First-principles data

When FeN2 (Pnnm) is calculated with r2SCAN (remark: doubtful: it relaxed to a cell whose proportions differ from the given one's by over 8%; without LO-TO splitting), the highest Γ-point phonon frequency is 1062 cm-1.
When monoclinic Mo5Ti (P2/m) is calculated with MACE-MPA-0 (machine-learned potential), the volume is 15.8 Å³ per atom.
When rhombohedral VAu3SSe3 (R3m) is calculated with PET-OMAD-S+D3(BJ) (machine-learned potential), the elastic stiffness constant C44 is 22.44 GPa, the Poisson's ratio (Voigt–Reuss–Hill average) is 0.304, the longitudinal acoustic velocity (polycrystalline average) is 2.883 km/s, the polycrystalline transverse sound velocity is 1.529 km/s and the elastic-constant Debye temperature TD is 175.3 K.
When InAl3P3Sb (Pmm2) (+3% biaxial strain in the (001) plane, other dimensions held) is calculated with PET-OMAD-S (machine-learned potential) (remark: without LO-TO splitting), the highest Γ-point phonon frequency is 388 cm-1.
We ran LAK on cubic NiPtSi (F-43m) and found that its heat of formation is -0.60 eV/atom.
We ran SCAN+rVV10 on tetragonal NaInI4 (sodium tetraiodoindate) (I-4) and found that its orientationally averaged effective hole mass (harmonic average) is 0.988 m_0.
When Mg2ZnCdSe4 (Cm) (+1% biaxial strain in the (010) plane) is calculated with r2SCAN, the strain energy is 1.468 meV/atom and the mean in-plane stress (negative in compression) is 0.903 GPa.
When tetragonal CuAlBr4 (copper(I) tetrabromoaluminate) (I-4) is calculated with r2SCAN, the B0 is 11 GPa.
We ran LDA on rhombohedral PtTe (R3m) and found that its density of states within about 0.2 eV of the Fermi energy is 0.484 states/eV per atom.
When monoclinic ordered In0.75Al0.25Bi (Pm) is calculated with PBEsol, the volume is 36.3 Å³ per atom.
When monoclinic Pd2ScMg2 (C2/m) (under uniaxial strain of +0.8% in the [001] direction) is calculated with HSE06 (remark: doubtful: the k-mesh, or the interpolation on it, may be too coarse), the density of states within about 0.2 eV of the Fermi energy is 0.331 states/eV per atom.
When Y2Fe4SnSi3 (Amm2) is calculated with PET-OMat-S (machine-learned potential) (remark: without LO-TO splitting), the highest Γ-point phonon frequency is 396 cm-1.